According to ωB97M-V/SMD//B3LYP-D4, the third transition state in the aqueous cleavage of the Si-Si bond of SiF-Si at a corner of a ten-atom cage cut from silicon and capped with H, as on a (111) face (a cluster model of silicon) by HF (3 further explicit waters, etchant at 1 mol/L, associative path; at this point: H transfer) has a Si-Si Wiberg bond order (bond to the leaving group) of 0.04, a q_IAO(central Si) of 1.13 e and an IAO charge q(Si) of the leaving atom of -0.29 e.
According to ωB97M-V/SMD//B3LYP-D4, the first transition state in the aqueous oxidation of the Si-Si bond of Si(SiH3)F2-SiH3 (a cluster model of silicon) by H2O2 with HCl (3 further explicit waters, etchant at 1 mol/L, its parts already together, multistep oxidation; at this point: Si-O forms and H transfer) has a Si-Si Wiberg bond order (bond to the leaving group) of 0.91, a q_IAO(central Si) of 1.14 e, an IAO charge q(Si) of the leaving atom of 0.33 e and a Wiberg bond order (WBO) of the forming silicon–oxygen bond of 0.40.
At the ωB97M-V/SMD//B3LYP-D4 level, the first transition state in the aqueous cleavage of the Si-Si bond of Si(SiH3)F2-SiH3 (a cluster model of silicon) by water (helped by NH3) (3 further explicit waters, etchant at 1 mol/L, associative path; at this point: Si-O forms and 2 H transfers) shows a Si-Si Wiberg bond order (bond to the leaving group) of 0.93, a q_IAO(central Si) of 1.16 e, an IAO charge q(Si) of the leaving atom of 0.33 e and a Wiberg bond order (WBO) of the forming silicon–oxygen bond of 0.37.
According to ωB97M-V/SMD//B3LYP-D4, the second intermediate in the aqueous cleavage of the Si-Si bond of Si(SiH3)2(OH)-SiH3 (a cluster model of silicon) by HF (1 further explicit water, etchant at 1 mol/L, associative path; at this point: with the bond broken and a new group on the center) has a Si-Si Wiberg bond order (bond to the leaving group) of 0.03, a q_IAO(central Si) of 1.08 e, an IAO charge q(Si) of the leaving atom of -0.24 e and a Si-F WBO (newly formed bond) of 0.59.
At the ωB97M-V/SMD//B3LYP-D4 level, the transition state in the aqueous cleavage of the Si-Si bond of SiH2(SiH3)-SiH3 (a cluster model of silicon) by HF with HCl (3 further explicit waters, etchant at 1 mol/L, its parts already together, direct path with no adduct; at this point: Si-F forms, Si-Si breaks and 3 H transfers) shows a Si-Si Wiberg bond order (bond to the leaving group) of 0.29, a q_IAO(central Si) of 0.77 e, an IAO charge q(Si) of the leaving atom of -0.06 e and a Wiberg bond order (WBO) of the forming silicon–fluorine bond of 0.48.
At the ωB97M-V/SMD//B3LYP-D4 level, the second intermediate in the aqueous cleavage of the Si-Si bond of Si(SiH3)F2-SiH3 (a cluster model of silicon) by HF (6 further explicit waters, etchant at 1 mol/L, associative path; at this point: with the bond broken and a new group on the center) shows a Si-Si Wiberg bond order (bond to the leaving group) of 0.07, a q_IAO(central Si) of 1.64 e and an IAO charge q(Si) of the leaving atom of -0.27 e.
At the ωB97M-V/SMD//B3LYP-D4 level, the first transition state in the aqueous cleavage of the Si-Si bond of SiF-Si at a corner of a ten-atom cage cut from silicon and capped with H, as on a (111) face (a cluster model of silicon) by water (3 further explicit waters, in pure water, associative path; at this point: Si-O forms) shows a Si-Si Wiberg bond order (bond to the leaving group) of 0.87, a q_IAO(central Si) of 0.72 e, an IAO charge q(Si) of the leaving atom of 0.11 e and a Wiberg bond order (WBO) of the forming silicon–oxygen bond of 0.45.
According to ωB97M-V/SMD//B3LYP-D4, the first transition state in the aqueous cleavage of the Si-Si bond of Si(OSiH3)2(SiH3)-SiH3 (a cluster model of silicon under its native oxide) by HF (3 further explicit waters, etchant at 1 mol/L, associative path; at this point: Si-F forms and 2 H transfers) has a Si-Si Wiberg bond order (bond to the leaving group) of 0.93, a q_IAO(central Si) of 1.07 e, an IAO charge q(Si) of the leaving atom of 0.33 e and a Wiberg bond order (WBO) of the forming silicon–fluorine bond of 0.31.
According to ωB97M-V/SMD//B3LYP-D4, the first transition state in the aqueous oxidation of the Si-Si bond of SiH2(OH)-Si(SiH3)(GeH3)2 (a cluster model of SiGe) by HO2⁻ (3 further explicit waters, etchant at 1 mol/L, multistep oxidation; at this point: Si-O forms) has a Si-Si Wiberg bond order (bond to the leaving group) of 0.91, a q_IAO(central Si) of 0.92 e, an IAO charge q(Si) of the leaving atom of -0.13 e and a Wiberg bond order (WBO) of the forming silicon–oxygen bond of 0.17.
At the ωB97M-V/SMD//B3LYP-D4 level, the intermediate in the aqueous cleavage of the Si-Si bond of Si(OH)3-SiH2BH3⁻ (a cluster model of boron-doped silicon) by F⁻ (3 further explicit waters, etchant at 1 mol/L, associative path; at this point: adduct) (remark: continuum solvation is poor at so high a charge) shows a Si-Si Wiberg bond order (bond to the leaving group) of 0.88, a q_IAO(central Si) of 1.52 e, an IAO charge q(Si) of the leaving atom of 0.21 e and a Si-F WBO (newly formed bond) of 0.42.
At the ωB97M-V/SMD//B3LYP-D4 level, the intermediate in the aqueous cleavage of the Si-Si bond of Si(SiH3)2(OH)-SiH3 (a cluster model of silicon) by water (3 further explicit waters, in pure water, associative path; at this point: adduct) shows a Si-Si Wiberg bond order (bond to the leaving group) of 0.91, a q_IAO(central Si) of 0.76 e and an IAO charge q(Si) of the leaving atom of 0.28 e.
According to ωB97M-V/SMD//B3LYP-D4, the first intermediate in the aqueous oxidation of the Si-Si bond of Si(OSiH3)(SiH3)2-SiH3 (a cluster model of silicon under its native oxide) by HO2⁻ (3 further explicit waters, etchant at 1 mol/L, multistep oxidation; at this point: with the bond whole) has a Si-Si Wiberg bond order (bond to the leaving group) of 0.93, a q_IAO(central Si) of 0.42 e and an IAO charge q(Si) of the leaving atom of 0.52 e.